Calculated properties

reaction CHF2OCH3(g) + e⁻ → CHF2O⁺(g, rearranged) + CH3(g) + 2e⁻, parent molecule: difluoromethyl methyl ether; ωB97M-V//ωB97X-D3(BJ); thermodynamic threshold energy at 0 K 11.19 eV
the gas-phase dissociative electron attachment e⁻ + Ta(SiCl3)Cl4 → Ta(SiCl3)Cl3⁻ + Cl; B2GP-PLYP-D3(BJ)//ωB97X-D3(BJ) (remark: not checked against measurements); thermodynamic threshold energy at 0 K 1.29 eV
gas-phase dissociative attachment (e + GeF(NH2)3 → NH2⁻ + GeF(NH2)2); CCSD(T)//ωB97X-D3(BJ) (remark: not checked against measurements); thermodynamic threshold energy at 0 K 3.17 eV
gas-phase dissociative electron attachment e⁻ + TaCl2(NMe2) → TaCl2⁻ + NMe2; ωB97M-V//ωB97X-D3(BJ) (remark: not checked against measurements; a ground state's spin is unsure; spin-contaminated); thermodynamic threshold energy at 0 K 2.40 eV
gas-phase dissociative electron attachment e⁻ + IrCp(NMe3) → IrCp⁻ + NMe3; B2GP-PLYP-D3(BJ)//ωB97X-D3(BJ) (remark: not checked against measurements); thermodynamic threshold energy at 0 K 0.78 eV
IrF2⁻ formation by electron attachment to gas-phase IrOF2 with loss of a neutral oxygen atom; B2GP-PLYP-D3(BJ)//ωB97X-D3(BJ) (remark: not checked against measurements); thermodynamic threshold energy at 0 K 1.70 eV
the gas-phase ion-pair formation e⁻ + AlH2(PH3) → AlH2⁻ + PH3⁺ + e⁻; r²SCAN-D4//ωB97X-D3(BJ) (remark: not checked against measurements); thermodynamic threshold energy at 0 K 9.44 eV
Ru(CO)2⁻ + NH3 channel of dissociative attachment to Ru(CO)2(NH3) in the gas phase; ωB97M-V//ωB97X-D3(BJ) (remark: not checked against measurements); thermodynamic threshold energy at 0 K 0.19 eV